| Compound | Space group | Case | Method | Remark | Result |
|---|---|---|---|---|---|
| BaAlGaB2O7 | R3 | - | GGA-PBEsol | doubtful | hole mass (harmonic mean over directions) 5.615 m_e |
| Ge₆SnSe₈ | #148 | ultrathin sheet, 2-layer | r2SCAN meta-GGA | - | hole mass (harmonic mean over directions) 1.200 m_e |
| Cd₂ZnHg₃S₅Te | #1 | - | GGA-PBEsol | doubtful: the gap is so narrow that the bands may be inverted | hole mass (harmonic mean over directions) 0.089 m_e |
| AlGaS2Se | Cc | - | GGA-PBEsol | doubtful | hole mass (harmonic mean over directions) 1.948 m_e |
| MgSnPb₃Se₅ | #8 | - | GGA-PBEsol | doubtful: the gap is so narrow that the bands may be inverted | hole mass (harmonic mean over directions) 0.145 m_e |
| TaOI₂ | #12 | ultrathin sheet, 2-layer | r2SCAN+D3(BJ) | doubtful | hole mass (harmonic mean over directions) 1.067 m_e |
| ordered Sn₀.₅Ge₀.₅Se₀.₆₂₅Te₀.₃₇₅ | #6 | ultrathin sheet, number of layers: 1 | r2SCAN+rVV10 | doubtful: the cells may differ in a second way, such as a distortion that only some of them made, so their differences needn't come from the stated change | hole mass (harmonic mean over directions) 0.162 m_e |
| RbK2SnSb3 | Cm | - | TASK | - | hole mass (harmonic mean over directions) 0.452 m_e |
| InPS₂Se₂ | #5 | - | r2SCAN meta-GGA | - | hole mass (harmonic mean over directions) 0.751 m_e |
| Ir₄Bi₃AsS₄ | #146 | - | GGA-PBEsol | - | hole mass (harmonic mean over directions) 0.410 m_e; shear modulus (Hill average) 83.90 GPa; Young's modulus (Hill average) 212.7 GPa; highest zone-centre vibration of the computed cell 361.8 cm⁻¹; energy of mixing from IrBiS and IrAsS in the P213 structure 44.91 meV/atom; Poisson's ratio (Hill average) 0.267 |
| Na4CuAgCl6 | Cmmm | - | GGA-PBEsol | doubtful | hole mass (harmonic mean over directions) 2.035 m_e |
| KAg₃ZrSe₄ | #215 | - | MS-PBEl | - | hole mass (harmonic mean over directions) 0.725 m_e |
| ordered In₀.₃₇₅Ga₀.₁₂₅Al₀.₅Sb | #6 | - | r2SCAN meta-GGA | - | hole mass (harmonic mean over directions) 0.125 m_e |
| CsSrBi | #129 | - | WC | doubtful | hole mass (harmonic mean over directions) 0.967 m_e |
| SrZnO₂ | #152 | - | r2SCAN meta-GGA | - | hole mass (harmonic mean over directions) 2.453 m_e |
| Hf₂Ni₂GaBi | #122 | - | GGA-PBEsol | - | hole mass (harmonic mean over directions) 0.543 m_e |
| PbSnSSe | #160 | - | DFT-LDA | doubtful: the gap is so narrow that the bands may be inverted | hole mass (harmonic mean over directions) 0.282 m_e |
| Mg2Cd6TeSSe6 | P1 | - | AM05 | - | hole mass (harmonic mean over directions) 0.341 m_e |
| ordered CuIn₀.₅Al₀.₅Te₂ | #121 | - | r2SCAN meta-GGA | - | hole mass (harmonic mean over directions) 0.230 m_e; shear modulus (Hill average) 24.23 GPa; Young's modulus (Hill average) 63.04 GPa; elastic constant C11 72.75 GPa; elastic constant C12 43.06 GPa; elastic constant C13 42.36 GPa |
| In₄Al₂P₂Sb₃As | #6 | - | r2SCAN meta-GGA | - | hole mass (harmonic mean over directions) 0.117 m_e; median energy of the optical transitions 3.817 eV; energy of mixing from In2AlPAs2 and In2AlPSb2 in the Pm structure 4.265 meV/atom |
| K₂PbSnAs₂ | #156 | - | r2SCAN meta-GGA | - | hole mass (harmonic mean over directions) 0.380 m_e |
| CdGa₂SnO₆ | #15 | - | r2SCAN meta-GGA | doubtful | hole mass (harmonic mean over directions) 3.012 m_e |
| K3ScH6 | C2/m | - | r2SCAN meta-GGA | - | hole mass (harmonic mean over directions) 1.887 m_e |
| ordered Hg₀.₂₅Mg₀.₆₂₅Cd₀.₁₂₅Te | #6 | - | r2SCAN meta-GGA | - | hole mass (harmonic mean over directions) 0.241 m_e; energy of mixing from HgCd3Te4 and HgMg3Te4 in the R3m structure 0.728 meV/atom |